Simulation summary

DFT (PBE) gives As(O) (site 1 of 2) in orthorhombic perovskite scandium aluminate (doped with 4.17% arsenic) (remark: doubtful) a total magnetization of the cell of 0.999 μB.
DFT (LDA) gives Sb(Se) (site 2 of 3) in W2SSe3 in P3m1 (1 in every 12 substituted) (remark: doubtful) a total magnetization of the cell of 0.000 μB and a maximum local spin moment of 0.000 μB.
DFT (PBEsol) gives neutral Ge(N) (site 2 of 2) in β-germanium nitride in P6_3/m (28-site supercell) (remark: doubtful) a total magnetization of the cell of 0.500 μB and a maximum local spin moment of 0.089 μB.
HSEsol gives Zn(Ga) in a sheet of GaAlTe2 (in-plane ε_xx = ε_yy = -0.8%, 1/9 substitution) (remark: doubtful) a total magnetization of the cell of 1 μB.
r²SCAN+rVV10 gives Pb(In) (site 3 of 3) in InAlN2 in P3m1 (1 in every 9 substituted) a total magnetization of the cell of 0.960 μB and a maximum local spin moment of 0.253 μB.
PW91 predicts that N substituting for O (3-fold site) in InGaO3 in P63/mmc (1 in 18) has a total magnetization of the cell of 1 μB and a maximum local spin moment of 0.831 μB.
PBE+rVV10L gives neutral V(Mo) (next to 6 S) in Mo2S3Se in P-3m1 (36-site supercell) (remark: doubtful: the moment doesn't fit the electron count, so bands are partly filled on this k-mesh) a total magnetization of the cell of 1.36 μB and a maximum local spin moment of 0.139 μB.
LAK predicts that Fe substituting for Pd in Sr2PdO3 in Immm (1 in 5) (remark: doubtful) has a total magnetization of the cell of 4 μB.
DFT (LDA) gives Pb substituting for Ga (site 1 of 2) in ε-GaTe in P-6m2 (1 in 16) (remark: doubtful: the moment doesn't fit the electron count, so bands are partly filled on this k-mesh) a total magnetization of the cell of 0.681 μB and a maximum local spin moment of 0.079 μB.
hybrid DFT (HSE06) gives P(C) in 3C-silicon carbide (1 in every 27 substituted) (remark: doubtful) a total magnetization of the cell of 0.250 μB and a maximum local spin moment of 0.004 μB.
r²SCAN+D3(BJ) gives neutral V(Sn) (site 2 of 2) in Sn3GeO8 in Immm (24-site supercell) a total magnetization of the cell of 4 μB and a maximum local spin moment of 0.542 μB.
rev-vdW-DF2 gives N(O) (site 6 of 6) in WMoO6 in P2_1/m (doped with 4.17% nitrogen) a total magnetization of the cell of 1 μB and a maximum local spin moment of 0.509 μB.